Calculated properties

BiSbSc8Se6 [Cmmm] by MS-PBEl (remark: doubtful: it includes the strain energy of another functional's geometry) => ΔHf -1.4 eV/atom
Ni2Si4Ti3 [C2/m] by r²SCAN+rVV10 => ΔHf -0.7 eV/atom
O12ReSc6 [R-3] by PBEsol => ΔHf -3.2 eV/atom
PuSb [Fm-3m] by MACE-MPA-0 (machine-learned potential) => ΔHf -0.7 eV/atom [measured: formation enthalpy = -150 kJ/mol (298 K)]
NNbO2Sr [I4cm] by LDA (remark: doubtful: it includes the strain energy of another functional's geometry) => ΔHf -2.7 eV/atom
Mo2NbSe4Te2 [Cm] by HSE06+D3(BJ) (remark: doubtful: it includes the strain energy of another functional's geometry) => ΔHf -0.6 eV/atom
CaMg5Cu2 [Immm] by LDA => ΔHf 0.0 eV/atom
CoNb2Rh [P4/mmm] by PBEsol => ΔHf -0.3 eV/atom
Pb5STe4 [C2/m] by rev-vdW-DF2 (remark: doubtful: it includes the strain energy of another functional's geometry) => ΔHf -0.5 eV/atom
Mo4Ru5Rh3Co4 [Fmm2] by PET-OMat-S (machine-learned potential) => ΔHf 0.0 eV/atom
Pd5Se [C2/m] by r²SCAN+D3(BJ) => ΔHf -0.1 eV/atom
FrH3K2 [P-3m1] by MS1 => ΔHf -0.2 eV/atom
Al4CN3V8 [P-3m1] by HSE06 => ΔHf -0.8 eV/atom
As2Be2Ge2PSb [P1] by MACE-MPA-0 (machine-learned potential) => ΔHf -0.1 eV/atom
Zn3Se2Te [I-4m2] by HSE06 => ΔHf -0.8 eV/atom
Ag4Pt5Ti3 [Cm] by r²SCAN-L (remark: doubtful: it includes the strain energy of another functional's geometry) => ΔHf -0.3 eV/atom
HfN4TaTi2 [P3m1] by MS1 (remark: doubtful: it includes the strain energy of another functional's geometry) => ΔHf -1.5 eV/atom
SSe5W3 [Cm] by r²SCAN+D3(BJ) => ΔHf -0.7 eV/atom
ClF2K [R-3m] by PET-MAD-S 1.6+D3(BJ) (machine-learned potential) => ΔHf -1.8 eV/atom
MoO6Y3 [R-3] by r²SCAN => ΔHf -3.3 eV/atom
Br6Cd2Sn [C2/m], freestanding sheet, 1-layer slab by SOGGA (remark: doubtful: it includes the strain energy of another functional's geometry) => ΔHf -0.9 eV/atom
AlAs2Ca2GaO2 [Cm] by HSE06 => ΔHf -1.8 eV/atom
AuLaN [P4/nmm] by PET-OMat-S (machine-learned potential) => ΔHf -0.9 eV/atom
CaCu6Y2 [P6/mmm] by r²SCAN+SOC (remark: doubtful: it includes the strain energy of another functional's geometry) => ΔHf -0.2 eV/atom
CsTlTeSe2 [C2/m] by PBEsol => ΔHf -0.5 eV/atom
CdLi2Se2SiTe2 [C2] by rev-vdW-DF2 => ΔHf -0.7 eV/atom
Mo2Nb2S10W [Cm] by vdW-DF2 (remark: doubtful: it includes the strain energy of another functional's geometry) => ΔHf -1.0 eV/atom
Bi3Ga3Zr10 [P-62m] by PBEsol => ΔHf -0.5 eV/atom
As2SSe2 [R-3m], freestanding sheet, 1-layer slab by PET-OMAD-S (machine-learned potential) (remark: doubtful: it includes the strain energy of another functional's geometry) => ΔHf -0.1 eV/atom
As6BIn5 [Pm] by r²SCAN => ΔHf -0.2 eV/atom
CaPd2Au4 [I4/mmm] by r²SCAN+SOC => ΔHf -0.5 eV/atom
Co2NiPd [P-6m2] by PBEsol => ΔHf 0.1 eV/atom